Computed values

Formula; Symmetry; Functional; Remark; ΔH_mix relative to ScIn2GaN4 (Cmmm) and ScIn2AlN4 (Cmmm) [meV atom⁻¹]
orthorhombic ordered Sc0.25In0.5Al0.125Ga0.125N; No. 38; r²SCAN; doubtful: it includes the strain energy of another functional's geometry; -3.276